Calculated properties

| Formula | Symmetry | System | Method | Seebeck coefficient at 300 K (doping 1e+18 per cm³) [μV/K] | Seebeck coefficient at 300 K (doping 1e+19 per cm³) [μV/K] | Seebeck coefficient at 300 K (doping 1e+20 per cm³) [μV/K] | Seebeck coefficient at 300 K (doping 1e+21 per cm³) [μV/K] |
|---|---|---|---|---|---|---|---|
| tetragonal Cd1 Te2 Zn1 | #122 | positive charge carriers (holes) | HSE06 with spin–orbit coupling | 457 | 264 | 102 | 28 |